crystal, space group, functional, ΔH_f [eV per atom]
rhombohedral Ti3W3Al2, #155, r2SCAN, -0.17